Simulation summary

formula, space group, system, method, remark, result
C14H12Cl6Si2, P-1, 0.5 GPa, r²SCAN+D3(BJ), doubtful, electron effective mass m* 2.36 m_e
As1 Ni9 Ru2, P4/mmm, -, PET-OMat-S (machine-learned potential), -, modulus of rigidity (Hill average) 66.66 GPa; isotropic Young's modulus in the Voigt–Reuss–Hill (VRH) scheme 179.0 GPa; C11 247.8 GPa; C12 167.8 GPa; C13 159.2 GPa; C33 242.2 GPa
As1 C2 Mn4 Sn1, P-6m2, in the Mn4GeC2As lattice, DFT-r2SCAN, -, N(E) within ~0.2 eV of EF 0.545 states/eV per atom; spin polarization around the Fermi energy -10.21 %; largest on-site spin moment 2.165 μB
Ge3 Ni2 Rh1 Sc3, Amm2, -, AM05, -, N(E) within ~0.2 eV of EF 0.510 states/eV per atom